{"compound": "zinc-blende InP", "space_group": "F-43m", "system": "Fe_In center, net spin 5 μB at charge 0 and 4 μB at charge -1", "method": "r2SCAN + one-dimensional multiphonon theory with HSE06 coupling", "remark": "this level is far from its measurements; other routes probably dominate; such values missed their lab check badly, and real capture can be far faster", "direct multiphonon capture cross-section at 300 K (electron capture at charge 0) [cm²]": 1.3e-20}
{"compound": "cubic CZr", "space_group": "Fm-3m", "system": "Cu_i center", "method": "DFT (r2SCAN)", "Bader charge of Cu [e]": 0.11, "magnetic moment of Cu [μB]": 0.0, "relaxation volume [Å³]": 15.6, "shortest Cu-C distance [Å]": 2.06, "shortest Cu-Zr distance [Å]": 2.31}
{"compound": "Ru(CO)5/SiH2I2 thermal ALD process for RuSi on Ru/Si-terminated RuSi(110) (CsCl structure)", "system": "doses: 10 Pa for 2 s then 100 Pa for 10 s, with 5 s purges", "method": "a mean-field microkinetic model on optB88-vdW//rev-vdW-DF2 (worse than guessing on published processes)", "remark": "this model missed its lab check; growth from the precursor alone may be false; the model has no sink for the precursor's carbon, so any that stays limits growth; some by-products' volatility is assumed; unlimited, CVD-like growth from an endless supply of gas, off the film's composition, with solid C favoured", "net Ru growth per cycle (100 °C) [atoms/nm²]": 1.5, "net Si growth per cycle (100 °C) [atoms/nm²]": 2.3, "net Ru growth per cycle (200 °C) [atoms/nm²]": 390, "net Si growth per cycle (200 °C) [atoms/nm²]": 590, "net Ru growth per cycle (400 °C) [atoms/nm²]": 130000, "net Si growth per cycle (400 °C) [atoms/nm²]": 200000}
{"compound": "cubic BN", "space_group": "F-43m", "system": "B_i center, charge +3, atom: N with 5 B at 1.52 to 1.72 Å, 1.5 Å from the defect", "method": "r2SCAN ΔSCF", "remark": "such values missed their lab check", "core-level N 1s binding-energy shift (relative to the perfect crystal) [eV]": 3.19, "initial-state part of the N 1s shift (relative to the perfect crystal) [eV]": 3.47, "final-state (screening) part of the N 1s shift (relative to the perfect crystal) [eV]": -0.28}
{"compound": "near-interfacial H_i defect in an a-ZrO2/a-SiO2 stack", "system": "0.8 Å into the amorphous SiO2 from interface 1, bonded to 1 O at charge +1, bonded to 1 Zr at charge -1, Fermi level at the VBM of amorphous ZrO2, against H2 molecules", "method": "DFT (r2SCAN)", "remark": "one site in one model; its depth differs with its charge; not checked against measurements", "formation energy (charge +1) [eV]": -2.37}
{"compound": "the reaction CH3C(CH2)NH2* → CH3C(CH2)NH* + H* on Si-terminated NiSi2(111)", "method": "harmonic transition-state theory on rev-vdW-DF2", "remark": "this method missed its lab check on barriers", "log10 of the forward rate constant in s⁻¹ (200 °C)": 7.5, "log10 of the forward rate constant in s⁻¹ (300 °C)": 8.3, "log10 of the forward rate constant in s⁻¹ (400 °C)": 8.9, "log10 of the backward rate constant in s⁻¹ (300 °C, per site at unit coverages)": 5.3, "log10 of the reaction probability per collision from the gas (300 °C)": -0.1}
{"compound": "aqueous-phase Si-Si bond-breaking reaction of OH⁻ with the SiF-Si dimer of a nine-atom Si(100) cage saturated with hydrogen (a cluster model of silicon)", "system": "3 further explicit waters, etchant at 1 mol/L, associative path", "method": "r2SCAN-D4/SMD//B3LYP-D4", "remark": "this method missed its lab check", "Gibbs energy of the product complex relative to the separated reactants (25 °C) [kJ/mol]": -108.5}
{"compound": "gas-phase reaction CH3CHCCCH2 → CH2CCCH + CH3", "method": "CCSD(T)//PBE0-D3(BJ)", "remark": "not checked against measurements", "reaction enthalpy at 298 K [kJ/mol]": 348.2}
{"compound": "a-Al2O3 slab with 7.2 surface OH per nm²", "system": "reaction MoCl5 → MoCl4* + Cl* at a full inhibitor layer of methanesulfonic acid (bound by MeSO3H + OH* → CH3SO3* + H2O; 3.6 per nm²), less one molecule per cell,, 1.11 nm² cell", "method": "HSE06-D3(BJ)//r2SCAN+rVV10", "remark": "not checked against measurements; one patch of a glass that a learned potential made; the slab has a lower form", "reaction energy (from the separated reactants to the adsorbed products) [eV]": -1.84}
{"compound": "interstitial H at the Si-terminated CoSi2(111) ∥ N-terminated WC-prototype TaN(0001) coincidence interface", "system": "one solute atom per 0.86 nm², matched at 7:12 surface cells, rotated by 10.9°, TaN strained by -2.2% and -2.2%", "method": "RPBE", "remark": "not checked against measurements; an idealized interface, with no sites tried inside the TaN; a lower structure may exist; the clean interface may be only metastable", "segregation energy from an interstitial site in bulk CoSi2 (negative if bound) (most stable site) [eV]": -0.98}
{"compound": "gaseous Pt(acac)2", "system": "acac: acetylacetonate", "method": "PBE0-D3(BJ)", "Pt-O distance (centre to ligand) [Å]": 1.976, "intrinsic atomic orbital charge on the central Pt [e]": 0.84, "Bader charge on the central Pt [e]": 1.01}
{"compound": "Mo(NH3)I4(ad) → Mo(NH2)(HI)I3(ad) step on the Mo/N termination of β-Mo2N(001)", "method": "harmonic transition-state theory on r2SCAN+rVV10//rev-vdW-DF2", "remark": "the same calculation in rev-vdW-DF2 missed its lab check on barriers; the program warned about an electronic state; close to its periodic image, so may depend on the cell's size; only an estimate, as no saddle converged; a reactant or product has no intact minimum", "log10 of the backward rate constant in s⁻¹ (300 °C)": -3.6}
{"compound": "CCC adsorbed on Al-terminated RuAl(100)", "method": "optB88-vdW//rev-vdW-DF2", "remark": "the same calculation in rev-vdW-DF2 missed its lab check", "formation energy (against CH4(g) and H2(g)) [eV]": 6.22}
{"compound": "reaction Rh(acac)3* → Rh(CH3C(O)CHC(CH2)O)(acac)2* + H* on Rh(111) precovered with 5.7 CO per nm²", "system": "1.57 nm² cell, acac: acetylacetonate", "method": "harmonic transition-state theory on r2SCAN+rVV10//rev-vdW-DF2", "remark": "the same calculation in rev-vdW-DF2 missed its lab check on clean surfaces' barriers; any barrier to entering the layer is left out; the slab's lower magnetic state isn't used; may be too fast, as any rise to the separated fragments isn't counted", "log10 of the reaction probability per collision from the gas (300 °C, if the layer doesn't block it)": 0.0}
{"compound": "vacancy-compensated P42/nmc ZrO2 with 6.25 cation% Sr and 3.12% of the O sites empty (dopants filling adjacent cation layers in sequence, layer normal along c of the polar phase)", "system": "stress-free, Zr30Sr2O62 cell", "method": "DFT (r2SCAN)", "remark": "not checked against measurements; the tetragonal cell is distorted, and is tetragonal only on average", "shortest edge of the pseudocubic cell [Å]": 5.141, "middle edge of the pseudocubic cell [Å]": 5.159, "longest edge of the pseudocubic cell [Å]": 5.194}
{"compound": "NH2/NH-terminated β-Si3N4(0001) (6.0 NH2 nm⁻², 6.0 NH nm⁻²)", "system": "reaction N-H* + AlMe3 → N-AlMe2* + CH4 (first ligand exchange), 1.50 nm² cell", "method": "transition-state theory on rev-vdW-DF2//r2SCAN+rVV10", "remark": "r2SCAN+rVV10 missed its lab check on barriers", "log10 of the rate of crossing the barrier in s⁻¹ (from the gas at 1 Torr, per free site, 200 °C)": 1.3, "log10 of the rate of crossing the barrier in s⁻¹ (from the gas at 1 Torr, per free site, 300 °C)": 0.9, "log10 of the rate of crossing the barrier in s⁻¹ (from the gas at 1 Torr, per free site, 400 °C)": 0.7, "log10 of the rate constant of crossing the barrier in s⁻¹ (from the adsorbed state, 100 °C)": -0.9, "log10 of the rate constant of crossing the barrier in s⁻¹ (from the adsorbed state, 200 °C)": 2.0, "log10 of the rate constant of crossing the barrier in s⁻¹ (from the adsorbed state, 300 °C)": 3.8}